Simulation summary

Tc$_{4}$Ti$_{4}$Si$_{7}$ (301) (#139) was studied in DFT-r2SCAN, where its specific surface energy equals 2.03 J m-2.
hexagonal niobium diboride was studied in DFT-r2SCAN, where its rigidity modulus equals 212 GPa and its Young's modulus of elasticity equals 514 GPa. In experiments on it, the Young's modulus is 637 GPa (298 K).
Within DFT-r2SCAN, MnGeO$_{4}$ (#84) is found to have a weighted surface energy of the Wulff shape of 0.90 J m-2, a largest {hkl} Wulff area fraction of 69 %, a particle flatness (Wulff model) of 1, an elongation of the equilibrium morphology of 1.73, a degree of sphericity of the equilibrium crystal habit of 0.84 and an energy of formation for a particle 5 nanometres in size of -1.779 eV atom⁻¹.
Within r²SCAN+rVV10, Ta7Se2S (P4/nmm) is found to have an average volume per atom of 18.2 Å³ per atom.
CsInB2N2 (P-6m2) was studied in r²SCAN+rVV10, where its rigidity modulus equals 27 GPa and its Young's modulus of elasticity equals 66 GPa.
ScPtO$_{2}$ (#166) was studied in DFT-r2SCAN, where its average volume per atom equals 12.9 Å³ per atom.
Within DFT-r2SCAN, Zn5Te4Se (C2) is found to have a magnetic moment per atom of 0.00 Bohr magnetons per atom.
Within B3LYP, ThZn$_{8}$Cu$_{16}$Ge$_{7}$S$_{32}$ (#8) is found to have a theoretical bandgap of 1.72 eV.
Bi$_{2}$Ca$_{6}$S$_{9}$ (#15) was studied in r²SCAN+rVV10, where its magnetic moment per atom equals 0.00 Bohr magnetons per atom.
Within r²SCAN, harmonic, promethium nitride (#225) is found to have a r2SCAN-calculated lowest optical vibrational frequency at Γ (minus sign for imaginary modes) of -93 1/cm, a highest zone-centre mode frequency from r²SCAN, neglecting LO–TO splitting of -93 1/cm, a lowest r2SCAN phonon frequency at zone-boundary points q = G/2 (negative if imaginary) of 95 1/cm, a r2SCAN most negative phonon frequency (0 if no imaginary modes) of -93 1/cm and a highest r2SCAN phonon frequency of 551 1/cm.
WTa$_{35}$N$_{18}$ (2$\bar{1}$0) (#1) was studied in DFT-r2SCAN, where its specific surface energy equals 3.03 J m-2.
NbSb (#85) was studied in DFT-r2SCAN, where its average volume per atom equals 21.5 Å³ per atom.
Within the study of doping limits (r²SCAN+rVV10, against HSE06's band edges), AuVO3 (Cmcm) is found to have an E$_{pin}$(p-type) − E$_{VBM}$ of -0.56 eV and an n-type pinning energy below the CBM of 0.78 eV.
Within the study of adsorption in BEEF-vdW (on RPBE's structures), 1T-vanadium diselenide (0001) (slab: large) is found to have a BEEF-vdW ensemble spread of the O* binding energy of 0.46 eV, a BEEF-vdW ensemble standard deviation of the OOH adsorption energy of 0.29 eV and a BEEF-vdW error estimate for the adsorption energy of O relative to that of OOH of 0.46 eV.
Within RPBE, AlRuLu (101) (#62) (remark: on (101), next to Lu and Ru) is found to have a DFT-RPBE N$_{2}$ dissociation barrier starting from the gas-phase molecule of 0.88 eV, a DFT-RPBE N$_{2}$ dissociation barrier relative to the adsorbed molecule of 1.64 eV, an E$_{TS}$ for N$_{2}$ dissociation in RPBE of 0.88 eV and a RPBE dissociative adsorption energy of N$_{2}$ (adjacent fragments) of 0.14 eV.
Within DFT-PBEsol, Zr$_{8}$Cu$_{3}$N$_{12}$ (#166) is found to have a heat of formation of -1.23 eV atom⁻¹.
Within r²SCAN+rVV10, AgAl5S8 (F-43m) is found to have a rigidity modulus of 37 GPa and a Young's modulus of elasticity of 98 GPa.
A Na substitutional on Cd in Be$_{3}$ZnCd$_{4}$S$_{8}$ (#7) was studied in the study of a defect (r²SCAN+rVV10, against HSE06's band edges, with one trapped carrier's self-interaction removed), where its ΔH$_{f}$ of the defect at E$_{F}$ = E$_{VBM}$ + E$_{g}$/2 in its most favorable growth limit equals 0.16 eV.
ordered In$_{0.25}$Ga$_{1.75}$O$_{3}$ (#2) (start: r²SCAN) was studied in GW (G0W0@r²SCAN), where its theoretical bandgap equals 4.69 eV.
ThTe2 (P-3m1) was studied in r²SCAN+U+rVV10, where its heat of formation equals -1.35 eV atom⁻¹.
NbTa$_{3}$GeC$_{3}$S (#12) was studied in DFT-r2SCAN, where its mass per unit volume equals 10.68 g/cc, its energy relative to competing phases equals 137 meV per atom, its cohesive energy of the solid equals 7.24 eV atom⁻¹ and its N(E$_{F}$) equals 0.33 per eV per atom.
Within r²SCAN+rVV10, BiPb$_{2}$Sr (112) (#123) is found to have a specific surface energy of 0.57 J m-2.
Within r²SCAN+D4, GeSi4H2 (Cmcm) is found to have a heat of formation of 0.03 eV atom⁻¹.
The (10-12) surface of KLiAgSbS4 (P31) was studied in r²SCAN+rVV10 (remark: perhaps lowered by a distortion), where its specific surface energy equals 0.44 J m-2.
Within DFT-r2SCAN, V$_{2}$CN (#194) is found to have a magnetic moment per atom of 0.00 Bohr magnetons per atom.
In$_{2}$CdCu$_{2}$Se$_{5}$ (#8) was studied in r²SCAN+rVV10, where its average volume per atom equals 25.1 Å³ per atom.
Within DFT-r2SCAN, Ni4Zn6Si2H (Fd-3m) is found to have an average volume per atom of 11.8 Å³ per atom.
The neutral S vacancy in NiCa$_{25}$S$_{24}$ (#71) (sulfur-rich environment) was studied in DFT-r2SCAN, where its formation enthalpy equals 5.03 eV.
Within DFT-r2SCAN, K$_{15}$Ga$_{7}$Al$_{8}$O$_{28}$NH$_{2}$F$_{3}$ (001) (#1) (remark: perhaps lowered by a distortion) is found to have a specific surface energy of 0.65 J m-2.
Within DFT-r2SCAN, Ac$_{4}$SbSi$_{2}$O$_{8}$F (#11) is found to have an average volume per atom of 17.9 Å³ per atom.
AlLaGe$_{3}$O$_{9}$ (#148) was studied in DFT-r2SCAN, where its magnetic moment per atom equals 0.00 Bohr magnetons per atom.
Pt$_{12}$Ni$_{6}$Ti$_{13}$N$_{6}$ (#221) was studied in DFT-r2SCAN, where its mass per unit volume equals 11.68 g/cc, its cohesive energy of the solid equals 6.07 eV atom⁻¹ and its N(E$_{F}$) equals 0.452 per eV per atom.